Computed values

## bcc W(110) deposited on CuInTe2(110)
r²SCAN+rVV10 with HSE06 band edges results
remark: this method failed a lab check: a barrier's change between two metals on one substrate
Schottky barrier to the conduction band: 0.15 eV
Schottky barrier to the valence band: 0.68 eV

## Pm-3m SrMg(100) on Fm-3m CrN(100)
r²SCAN+rVV10 with HSE06 band edges results
remark: this method failed a lab check: a barrier's change between two metals on one substrate
Schottky barrier to the conduction band: 0.68 eV
Schottky barrier to the valence band: 0.93 eV

## Tc(10-11) deposited on Sr3BiN(100)
r²SCAN+rVV10 with HSE06 band edges results
remark: this method failed a lab check: a barrier's change between two metals on one substrate
Schottky barrier to the conduction band: 0.30 eV

## Sn/Ga2AsSb(001) interface
r²SCAN with HSE06 band edges results
remark: this method failed a lab check: a barrier's change between two contacts on one III–V crystal; this method failed a lab check: a barrier's change between two nitrides or other such compounds on Si or Ge
Schottky barrier to the conduction band: 0.12 eV
Schottky barrier to the valence band: 0.29 eV

## IrO2(100) deposited on RbPrSe2(10-14)
r²SCAN+rVV10 with HSE06 band edges results
remark: this method failed a lab check: a barrier's change between two metals on one substrate; 4f levels left out
Schottky barrier to the conduction band: 1.27 eV
Schottky barrier to the valence band: 1.24 eV

## W(110)/fluorite-structured CaF2(111)
r²SCAN+rVV10 with HSE06 band edges results
Schottky barrier to the conduction band: 3.55 eV

## Pm-3m HoTl(100) on I-42m Cu2CdSiTe4(001)
r²SCAN+rVV10 with HSE06 band edges results
remark: this method failed a lab check: a barrier's change between two metals on one substrate; 4f levels left out
Schottky barrier to the conduction band: 0.75 eV
Schottky barrier to the valence band: 0.39 eV

## ScIr2 on GaP(001)
r²SCAN with HSE06 band edges results
remark: this method failed its lab check
Schottky barrier to the conduction band: 0.94 eV
Schottky barrier to the valence band: 1.29 eV

## Be/Ga2AsP(001) interface
r²SCAN with HSE06 band edges results
remark: this method failed a lab check: a barrier's change between two contacts on one III–V crystal; this method failed a lab check: a barrier's change between two nitrides or other such compounds on Si or Ge
Schottky barrier to the conduction band: 0.93 eV
Schottky barrier to the valence band: 0.88 eV

## MoNi3/BAs(001) interface
r²SCAN with HSE06 band edges results
remark: this method failed its lab check
Schottky barrier to the conduction band: 1.37 eV
Schottky barrier to the valence band: 0.39 eV

## CoGe(100) deposited on HfSe2(0001)
r²SCAN+rVV10 with HSE06 band edges results
remark: this method failed a lab check: a barrier's change between two metals on one substrate
Schottky barrier to the conduction band: 0.18 eV
Schottky barrier to the valence band: 0.82 eV

## Pt(001)/ilmenite-structured MgTiO3(0001)
r²SCAN+rVV10 with HSE06 band edges results
Schottky barrier to the conduction band: 2.86 eV

## VB2 on ZnSe(001)
r²SCAN with HSE06 band edges results
remark: this method failed its lab check
Schottky barrier to the conduction band: 1.10 eV
Schottky barrier to the valence band: 1.19 eV

## Au(100) deposited on Sc2S3(001)
r²SCAN+rVV10 with HSE06 band edges results
remark: this method failed a lab check: a barrier's change between two metals on one substrate
Schottky barrier to the conduction band: 0.32 eV
Schottky barrier to the valence band: 1.61 eV

## RhSi/Si(100) interface, with Pt segregation
r²SCAN with HSE06 band edges results
remark: this method failed its lab check
Schottky barrier to the conduction band: 0.73 eV
Schottky barrier to the valence band: 0.39 eV

## Tl(0001)/Ti-terminated tetragonal perovskite-structured PbTiO3(100)
r²SCAN+rVV10 with HSE06 band edges results
Schottky barrier to the conduction band: 0.64 eV

## Mo2N(001) deposited on Cs2HgO2(001)
r²SCAN+rVV10 with HSE06 band edges results
remark: this method failed a lab check: a barrier's change between two metals on one substrate
Schottky barrier to the conduction band: 2.72 eV
Schottky barrier to the valence band: 0.69 eV

## Nb in place of Ti at the interface of C49-TiSi2(010) on Si0.5Ge0.5(001), 1.62×10¹⁴ per cm²
DFT-r2SCAN results
remark: an idealized interface; this method failed its lab check
electron Schottky barrier height: 0.40 eV
Schottky barrier height to p-type material, φBp: 0.19 eV

## P63/mmc NiAs(10-10) on P4/nmm LaCuOSe(100)
r²SCAN+rVV10 with HSE06 band edges results
remark: this method failed a lab check: a barrier's change between two metals on one substrate
Schottky barrier to the conduction band: 1.92 eV
Schottky barrier to the valence band: 0.70 eV

## ZrAg/6H-SiC(000-1) interface
r²SCAN with HSE06 band edges results
remark: this method failed its lab check
Schottky barrier to the conduction band: 1.66 eV
Schottky barrier to the valence band: 1.24 eV

## Pd3P/AlN(0001) interface
r²SCAN with HSE06 band edges results
remark: this method failed its lab check
Schottky barrier to the conduction band: 2.75 eV
Schottky barrier to the valence band: 2.86 eV

## Ir2Si/Si(100) interface
r²SCAN with HSE06 band edges results
remark: this method failed its lab check
Schottky barrier to the conduction band: 0.74 eV
Schottky barrier to the valence band: 0.38 eV

## Sb(0001)/ZrO2(111) (baddeleyite type)
r²SCAN+rVV10 with HSE06 band edges results
Schottky barrier to the conduction band: 1.67 eV

## TaPt2/Ge(111) interface
r²SCAN with HSE06 band edges results
remark: this method failed its lab check
Schottky barrier to the conduction band: 0.63 eV
Schottky barrier to the valence band: 0.02 eV